We ran rev-vdW-DF2 on MgZn$_4$S$_3$Te$_2$ (space group R3m, rhombohedral) (remark: doubtful: the gap is so narrow that the bands may be inverted) and found that its directionally averaged hole effective mass (harmonic mean) is 0.302 m_0. We ran DFT-r2SCAN on the neutral V$_\text{Al}$ defect in NbPd$_9$Al$_2$ (space group P4/mmm, tetragonal) (cell size N$_{atoms}$ = 48) and found that its D(E) averaged from about 0.4 eV below to about 0.4 eV above E$_F$ is 0.541 states/eV per atom. We ran r2SCAN+rVV10 on a (001) slab of CsVSe$_2$ (space group C2/c, monoclinic) (slab thickness = 5.3 Å) (remark: doubtful: it includes the strain energy of another functional's geometry) and found that its surface formation energy is 0.5 J m⁻². When the neutral Vac$_\text{Ir}$ defect in VWIr$_2$ (space group P4/mmm, tetragonal) (32-atom cell, μ$_i$ = μ$_i$(pure element)) is calculated with DFT-PBEsol, the E$_f$ is 3.8 eV. When a (100) slab of Ga$_5$P$_2$AsSb$_2$ (space group Imm2, orthorhombic) (slab thickness = 8.1 Å) is calculated with HISS, the theoretical minimum vertical band gap is 1.439 eV. We ran HISS on a (010) slab of La$_3$Pd$_2$Au$_3$ (space group Cmcm, orthorhombic) (slab thickness = 10.5 Å) and found that its D(E) averaged from about 0.2 eV below to about 0.2 eV above E$_F$ is 0.620 states/eV per atom. When the (101) surface of Nb4GaGe (space group P4/mcc) (6.0 Å film) is calculated with optB88-vdW, the D(E) averaged from about 0.2 eV below to about 0.2 eV above E$_F$ is 0.860 states/eV per atom. We ran r2SCAN+SOC on Y5ScPt6 (space group C2/m) and found that its D(E) averaged from about 0.4 eV below to about 0.4 eV above E$_F$ is 0.540 states/eV per atom. When GaAl$_3$P$_3$As (space group Cm, monoclinic) is calculated with DFT-HSE06, the theoretical largest eigenvalue gap in the neighborhood of the Fermi level is 2.119 eV and the theoretical occupied-unoccupied gap is 2.119 eV. We ran DFT-PBEsol on the S$_\text{Te}$ defect (site 1 of 2) in Y$_8$SbTe$_4$Se$_3$ (space group R$\bar{3}$m, rhombohedral) (1-in-8 replacement) and found that its D(E) averaged from about 0.4 eV below to about 0.4 eV above E$_F$ is 0.443 states/eV per atom. We ran DFT-HSE06 on the B$_\text{Si}$ defect (site 3 of 7) in GeSi$_5$ (space group Pmm2, orthorhombic) (2.5% B doping) and found that its theoretical largest eigenvalue gap in the neighborhood of the Fermi level is 0.872 eV and its theoretical occupied-unoccupied gap is 0.000 eV. We ran sX-LDA on MgSeO3 (space group Pnma) and found that its theoretical minimum vertical band gap is 5.607 eV. We ran DFT-PBEsol on the neutral V$_\text{O}$ defect (next to 1 Si and 2 Ti) in ZrTi$_2$SiO$_8$ (space group Cmmm, orthorhombic) (48-atom cell, μ$_i$ = μ$_i$(pure element)) and found that its E$_f$ is 4.2 eV. We ran DFT-HSE06 on NbVMo$_2$ (space group Fm$\bar{3}$m, cubic) and found that its theoretical band-gap energy is 0.0 eV. When FeCoPd$_2$ (space group I4/mmm, tetragonal) is calculated with PET-OMat-S (machine-learned potential), the C44 is 100.7 GPa, the VRH Poisson's ratio is 0.281, the polycrystalline longitudinal sound velocity is 4.997 km s⁻¹, the transverse wave speed c$_T$ in a polycrystalline solid is 2.757 km s⁻¹ and the Debye temperature derived from elastic moduli is 383.7 K. We ran DFT-HSE06 on Rb2Cu2STe (space group Amm2) and found that its unit-cell parameter a is 5.202 Å, its b is 5.313 Å and its cell length c is 15.41 Å.